First-principles data

| crystal | space group | system | functional | remark | substitution energy [eV] |
|---|---|---|---|---|---|
| NbWMo2Te8 | Pm | As replacing Te (site 7 of 8), 1 of 32 replaced | PET-OMat-S (machine-learned potential) | doubtful: it includes the strain energy of another functional's geometry | 0.30 |
| In2Ga4P5As | R3 | S replacing P (next to 4 Ga), 1 of 10 replaced | DFT-PBEsol | - | 0.47 |
| MgGa2Se2Te2 | C2 | Li replacing Mg, 1 of 5 replaced | BEEF-vdW | doubtful: it includes the strain energy of another functional's geometry | 0.80 |
| ZrNbMoN3 | P-3m1 | Ti replacing Mo, 1 of 8 replaced | DFT-r2SCAN | - | -3.72 |
| NaGaO2 | I-42d | Mg replacing Na, 1 of 8 replaced | PET-OMAD-S (machine-learned potential) | - | -0.31 |
| Ba5Bi2P | P-1 | Se replacing P, 1 of 4 replaced | DFT-r2SCAN | - | -1.48 |
| YFeIrSi2 | I-4m2 | Al replacing Fe, 1 of 5 replaced | DFT-r2SCAN | - | -0.04 |
| Hg7Se2Te5 | P1 | Sb replacing Hg (site 5 of 7), 1 of 14 replaced | DFT-PBEsol | - | 1.22 |
| HfSnS4 | C2/m | Ti replacing Sn, 1 of 6 replaced | optPBE-vdW | doubtful: it includes the strain energy of another functional's geometry | -3.00 |
| Mg2SeTe | P4/mmm | Sb substituting for Te, 1 in 8 | BLYP | - | 1.98 |
| Cu2CdGeSe3Te | Cm | P replacing Te, 1 of 4 replaced | DFT-PBEsol | - | 0.37 |
| Ca5Hg3 | Fmmm | In substituting for Hg (9-fold site), 1 in 12 | PET-OMat-S (machine-learned potential) | - | 0.27 |